r2SCAN run on CuPt-type PtAg(10-11) slab, outermost layer half a layer of Pt, subsurface Ag finished: shift of the outer Pt atoms toward the vacuum, relative to the slab midplane = -0.45 Å